First-principles data

Task: estimate the HISS result for N_O in amorphous In-Zn oxide (In:Zn = 1:5) (remark: a learned potential made the glass; not checked against measurements, and a related check on crystals missed; a single hole may be bound too weakly).
Answer: SD of the (+1/0) CTL over sites 0.37 eV, SD of the (0/-1) CTL over sites 0.20 eV, standard deviation σ of the site-resolved (+1/0) charge-state transition levels referenced to the valence-band maximum 0.39 eV and standard deviation σ of the site-resolved (0/-1) charge-state transition levels referenced to the valence-band maximum 0.21 eV

Q: What does DFT-HSE06 give for oxygen vacancy in 2:3:1 amorphous In-Ga-Zn oxide (In:Ga:Zn cation ratio) (remark: a learned potential made the glass; not checked against measurements; the RPA puts such levels lower in energy; some of its traps are shallow in r2SCAN, and may ionise in a larger cell)?
A: The SD of the (+2/0) CTL over sites is 0.40 eV, the site-to-site standard deviation of the +2/0 thermodynamic transition level, allowing any energy-lowering hop in each charge state is 0.33 eV and the standard deviation among sites of the +2/0 charge transition level, both charge states confined to one site is 0.36 eV.